the 180° domain wall on (010) in polar orthorhombic (Pca21) ZrO2 (with the tetragonal pattern reversed and the polar layers in register, which is locally Pbca, strained across the polar axis by +1.5% along a and 0% along b) was studied in LDA on r2SCAN+rVV10 geometries (remark: not checked against measurements), where its domain wall formation energy (DWE) equals -20.5 mJ/m² and its wall-migration barrier for the entire wall advancing one step, each O staying in its own cation tetrahedron equals 538.5 mJ/m².

Within r2SCAN+rVV10, the 180° domain wall on (010) in polar orthorhombic (Pca21) Hf0.375Zr0.625O2 (with the tetragonal pattern reversed and the polar layers in register, which is locally Pbca, one random arrangement of 168 sites) (remark: not checked against measurements) is found to have a domain wall formation energy (DWE) of -30 mJ/m² and a mean barrier for the wall to move one step, held flat (with oxygen staying in its cation tetrahedron) of 581 mJ/m².

a 180° ferroelectric domain wall lying in the (21-30) plane of wurtzite AlP (IDB* structure, kink-kink separation 2.5 cells, kink-mediated wall motion using the existing kinks) was studied in LDA on r2SCAN+rVV10 geometries (remark: not checked against measurements), where its domain wall formation energy (DWE) equals 238.9 mJ/m² and its activation energy per unit area for moving the entire domain wall one step equals 155.6 mJ/m².

t-PbTi0.917Zr0.083O3, 180° domain wall, (100) wall plane (single random configuration of 180 sites) was studied in r2SCAN on r2SCAN+rVV10 geometries (remark: not checked against measurements; the walls aren't all flat), where its domain wall formation energy (DWE) equals 196 mJ/m² and its average Peierls-type barrier for one-step motion of a flat domain wall equals 106 mJ/m².

Within LDA on r2SCAN+rVV10 geometries, the 180° domain wall on (110) in tetragonal PbTiO3 (at -2% biaxial strain across the polar axis) (remark: not checked against measurements) is found to have a domain wall formation energy (DWE) of 254.1 mJ/m².

Within r2SCAN+rVV10, the 180° domain wall on (11-20) in wurtzite Al0.917Mg0.042Zr0.042N (the armchair inversion boundary, one random arrangement of 240 sites) (remark: not checked against measurements) is found to have a domain wall formation energy (DWE) of 270 mJ/m² and an average Peierls-type barrier for one-step motion of a flat domain wall of 286 mJ/m².

the 180° domain wall on (10-10) in wurtzite Al0.917Mg0.056Ta0.028N (the zigzag inversion boundary IDB*, one random arrangement of 216 sites) was studied in r2SCAN+rVV10 (remark: not checked against measurements), where its domain wall formation energy (DWE) equals 238 mJ/m² and its average Peierls-type barrier for one-step motion of a flat domain wall equals 528 mJ/m².

Within HSE06 on r2SCAN+rVV10 geometries, a 180° ferroelectric domain wall lying in the (10-10) plane of wurtzite InN (zigzag IDB*, +2% biaxial strain in the c-plane) (remark: not checked against measurements) is found to have a domain wall formation energy (DWE) of 180.1 mJ/m² and an activation energy per unit area for moving the entire domain wall one step of 290.9 mJ/m².